Calculated properties

With r²SCAN, we obtain for a cubic Sc₂OsRh(110) slab (Fm3̄m) a work function of 4.1 eV.

With r²SCAN, we obtain for a B2 YAu(110) slab a work function of 3.3 eV.

With r²SCAN, we obtain for a tetragonal HfCo₂Si₂(112) slab (I4/mmm) (spin polarization neglected) a work function of 4.7 eV.

Calculations on the (010) surface of CrB-type SrSi (Cmcm) with PBE yield a work function of 1.8 eV.

Calculations on a cubic LuOs₂(111) slab (Fd3̄m) with r²SCAN yield a work function of 2.8 eV.